Q: What does PET-OMat-S (machine-learned potential) give for In6NSb5 in P-4m2?
A: The volume is 32 Å³/atom.

Q: What does DFT (LDA) give for CoFe3MnNi in P4mm?
A: The energy of formation is 0.0 eV/atom.

Q: What does PBE0 give for As5In6Sb in Pm (+4.5% shear strain between [010] and [100]) (remark: doubtful: the step to a band edge, which was taken from another method's bands, may not hold here)?
A: The calculated band gap is 0.4 eV.

Q: What does CHGNet 0.3.0 (machine-learned potential) give for Si8Ti3V in C222 (+1% biaxial strain in the (001) plane)?
A: The energy relative to the unstrained cell is 1.411 meV/atom and the mean in-plane stress, positive in tension is 1.565 GPa.

Q: What does DFT (LDA) give for GeO4Sn3 in Cm?
A: The mean electron mass is 0.31 m_e.

Q: What does DFT (LDA) give for NiPd in R-3m (on the lattice of NiFe)?
A: The density of states within about 0.2 eV of the Fermi level is 1.542 states/eV per atom, the mean Fermi velocity is 2.978 10⁵ m/s, the spin polarisation near the Fermi level is -52.10 % and the largest spin moment on one atom is 0.670 μB.

Task: estimate the DFT-PBE result for B2NAs in P-4m2 (-1.5% uniaxial strain along [001]).
Answer: calculated band gap 0.0 eV

Q: What does DFT-PBEsol give for Ag2O3Te in C2/m (-2% uniaxial strain along [100])?
A: The mean electron mass is 1.08 m_e.

Q: What does PBE+D3(BJ) give for Mo2NbS8W in P3m1 (-1% biaxial strain in the (0001) plane)?
A: The lattice constant a is 3.154 Å, the lattice constant c is 24.08 Å, the density is 5.803 g/cm³, the mean distance to the nearest neighbour is 2.410 Å, the shortest distance from W to its first shell of neighbours is 2.406 Å and the longest distance from W to its first shell of neighbours is 2.407 Å.

Q: What does DFT-PBEsol give for Si7Sn in P3m1 (+2% biaxial strain in the (0001) plane)?
A: The density of states within about 0.2 eV of the Fermi level is 0.088 states/eV per atom, the energy relative to the unstrained cell is 10.27 meV/atom and the mean in-plane stress, positive in tension is 3.636 GPa.

Task: estimate the DFT-PBEsol result for Ge2BiSbTe5 in Cm (+0.8% biaxial strain in the (001) plane).
Answer: volume 31 Å³/atom

Q: What does DFT-PBE give for La2MoN2O2 in P-6m2 (remark: doubtful)?
A: The spin polarisation near the Fermi level is -28.74 %.

Task: estimate the Stillinger-Weber (force field) result for SSeZn2 in P3m1 (-1.6% biaxial strain in the (0001) plane).
Answer: volume 21 Å³/atom

Q: What does DFT-PBE give for CaCu5-type Cu5Y?
A: The density of states within about 0.2 eV of the Fermi level is 0.553 states/eV per atom.

Q: What does DFT-PBE give for BiPRuZn in R3m?
A: The volume is 20 Å³/atom.

Task: estimate the DFT-HSE06 result for GaIn3SSe3 in P3m1 (+1% biaxial strain in the (0001) plane).
Answer: calculated band gap 1.0 eV

Task: estimate the r2SCAN+D3(BJ) result for H2O4Se in P212121.
Answer: longest distance from O to its first shell of neighbours 1.624 Å

Task: estimate the DFT-r2SCAN result for ReW7 in C2/m.
Answer: density of states within about 0.2 eV of the Fermi level 0.538 states/eV per atom

Task: estimate the DFT-r2SCAN result for Ba2O6SnTi in P4/mmm (+1.2% uniaxial strain along [001]).
Answer: volume 14 Å³/atom

Task: estimate the DFT-r2SCAN result for a sheet of PdTe2 (+1% biaxial strain in its plane).
Answer: hole mass (harmonic mean over directions) 0.966 m_e, energy relative to the unstrained cell 1.540 meV/atom and mean in-plane stress, positive in tension 0.395 N/m

Q: What does DFT-PBE give for Bi2GeS2Te2 in Imm2 (at 1.5 GPa)?
A: The volume is 30 Å³/atom.

Q: What does r2SCAN+D3(BJ) give for GaSeTeTl in P63mc?
A: The calculated band gap is 0.0 eV.

Q: What does SCAN give for SnGeSi in Pmm2 (+1.5% uniaxial strain along [001])?
A: The calculated band gap is 0.0 eV.

Q: What does MACE-MPA-0 (machine-learned potential) give for Ce2O6Zr in Immm (+1.5% biaxial strain in the (100) plane)?
A: The volume is 13 Å³/atom.